Calculated properties

crystal, symmetry, functional, calculated density [g/cm^3], ΔE vs. competing phases [meV per atom], electronic DOS g(EF) [per eV per atom]
Sc2NbMo2C4H, R-3m, PBEsol, 6.47, 94, 0.43